r²SCAN gives AgGaGeS4 (silver gallium germanium sulfide) [P1] a density of 3.90 g/cm³, an energy above competing phases of 14 meV/atom and a cohesive energy of 3.58 eV/atom. Experimentally, AgGaGeS4 (orthorhombic, Fdd2) has a density of 3.9726 g/cm³ (X-ray density).
r2SCAN+rVV10 gives the indium selenide In3Se2 [R-3m] a density of 5.83 g/cm³, an energy above competing phases of 140 meV/atom, a cohesive energy of 3.05 eV/atom and a states at Fermi level of 0.27 per eV per atom.
r²SCAN predicts that YRu2O6 [P-31m] has a density of 5.78 g/cm³, an energy above competing phases of 41 meV/atom and a cohesive energy of 5.64 eV/atom.
r²SCAN predicts that NaAg2Zn3 [P6/mmm] has a density of 6.71 g/cm³, an energy above competing phases of 19 meV/atom, a cohesive energy of 1.94 eV/atom and a states at Fermi level of 0.37 per eV per atom.
r²SCAN predicts that SmMoO4Cl [C2/m] has a density of 4.53 g/cm³ and an energy above competing phases of -24 meV/atom.
r2SCANh gives the titanium molybdenum nitride TiMoN2 [P-6m2] (spin polarization neglected) a density of 7.41 g/cm³.
r2SCAN+rVV10 predicts that spinel zinc cobaltite has a density of 6.31 g/cm³ and a cohesive energy of 4.81 eV/atom.
r²SCAN gives the titanium vanadium carbide Ti2VC3 [P-3m1] a density of 5.22 g/cm³, an energy above competing phases of 15 meV/atom, a cohesive energy of 6.99 eV/atom and a states at Fermi level of 0.35 per eV per atom.
r²SCAN gives SrNi6Ge4 [P-6m2] a density of 7.92 g/cm³, an energy above competing phases of 57 meV/atom, a cohesive energy of 4.45 eV/atom and a states at Fermi level of 0.49 per eV per atom.
r2SCAN+rVV10 predicts that the yttrium copper telluride YCuTe2 [P2/m] has a density of 6.14 g/cm³, an energy above competing phases of 23 meV/atom and a cohesive energy of 4.41 eV/atom.
r²SCAN predicts that Gd3CuO6 [P-1] has a density of 7.85 g/cm³, an energy above competing phases of 13 meV/atom and a cohesive energy of 6.27 eV/atom.
r²SCAN predicts that the tungsten boride W3B [Cmcm] has a density of 17.62 g/cm³, an energy above competing phases of 77 meV/atom, a cohesive energy of 7.65 eV/atom and a states at Fermi level of 0.49 per eV per atom.
r2SCAN+rVV10 gives NaCu3As2 [C2/m] a density of 6.14 g/cm³, an energy above competing phases of 18 meV/atom, a cohesive energy of 3.48 eV/atom and a states at Fermi level of 0.24 per eV per atom.
r2SCAN+rVV10 predicts that the thallium silver sulfide TlAgS [Pnma] has a density of 8.56 g/cm³, an energy above competing phases of 3 meV/atom and a cohesive energy of 3.13 eV/atom.
DFT-LDA gives the lanthanum nitride La2N [R-3m] a density of 6.57 g/cm³, an energy above competing phases of 26 meV/atom and a states at Fermi level of 1.00 per eV per atom.
r2SCAN+U gives Ti2V(PO4)3 [Cmcm] a density of 3.59 g/cm³ and an energy above competing phases of -1 meV/atom.
r²SCAN predicts that the magnesium mercury telluride MgHgTe2 [R3m] has a density of 5.76 g/cm³, an energy above competing phases of 11 meV/atom and a cohesive energy of 2.30 eV/atom.
r2SCAN+rVV10 predicts that half-Heusler TiPdSn [F-43m] has a density of 7.80 g/cm³, an energy above competing phases of -83 meV/atom and a cohesive energy of 4.92 eV/atom.
r²SCAN gives the barium gallium silicide Ba4Ga3Si [Pmm2] a density of 4.69 g/cm³, an energy above competing phases of 35 meV/atom, a cohesive energy of 3.14 eV/atom and a states at Fermi level of 0.40 per eV per atom.
GGA-PBEsol predicts that the scandium indium selenide Sc2In2Se [R-3m] has a density of 5.72 g/cm³, an energy above competing phases of 162 meV/atom and a states at Fermi level of 0.66 per eV per atom.
r²SCAN gives the Co-Ni-Cu compound Co4Ni7Cu [P-3m1] a density of 9.24 g/cm³, an energy above competing phases of 29 meV/atom, a cohesive energy of 4.60 eV/atom and a states at Fermi level of 0.93 per eV per atom.
r2SCAN+rVV10 gives the cesium neodymium zinc telluride CsNdZnTe3 [Cmcm] a density of 5.41 g/cm³. Experiment gives it a density of 5.45 g/cm³ (orthorhombic, 153 K, calculated from X-ray cell).
r²SCAN gives Hf2MoIr [Fm-3m] a density of 15.34 g/cm³, an energy above competing phases of 12 meV/atom, a cohesive energy of 7.01 eV/atom and a states at Fermi level of 0.85 per eV per atom.
r²SCAN gives InSbO4 (indium antimonate) [P21/c] a density of 6.81 g/cm³, an energy above competing phases of -102 meV/atom and a cohesive energy of 4.44 eV/atom. In experiments on InSbO4 (monoclinic), the density is 6.89 g/cm³.
r2SCAN+rVV10 predicts that the tantalum selenide TaSe4 [P4/mcc] has a density of 7.37 g/cm³, an energy above competing phases of 41 meV/atom, a cohesive energy of 4.40 eV/atom and a states at Fermi level of 0.23 per eV per atom.
r2SCAN+rVV10 gives Nb3Bi [Pm-3n] a density of 10.65 g/cm³, an energy above competing phases of -30 meV/atom, a cohesive energy of 5.79 eV/atom and a states at Fermi level of 0.31 per eV per atom.
r²SCAN gives Cu2In2SiS6 [Cc] a density of 4.19 g/cm³, an energy above competing phases of 47 meV/atom and a cohesive energy of 3.81 eV/atom. As measured, Cu2In2SiS6 (monoclinic) has a density of 4.2342 g/cm³ (X-ray density).
r²SCAN gives CsGaS2-mC16 [C2/c] a density of 3.51 g/cm³, an energy above competing phases of 12 meV/atom and a cohesive energy of 3.61 eV/atom.
r²SCAN gives MgZnSi2P4 [I-4] a density of 2.81 g/cm³, an energy above competing phases of 16 meV/atom and a cohesive energy of 3.71 eV/atom.
r²SCAN gives the Mg-Pd-In compound Mg2PdIn [F-43m] a density of 6.16 g/cm³, a cohesive energy of 2.88 eV/atom and a states at Fermi level of 0.245 per eV per atom.
r²SCAN predicts that Sr2YTaO6 (strontium yttrium tantalate) [P21/c] has a density of 6.38 g/cm³, an energy above competing phases of -45 meV/atom and a cohesive energy of 6.74 eV/atom.
r²SCAN predicts that the La-Pd-Cu compound La2PdCu [Amm2] has a density of 7.29 g/cm³, an energy above competing phases of 16 meV/atom, a cohesive energy of 4.45 eV/atom and a states at Fermi level of 0.98 per eV per atom.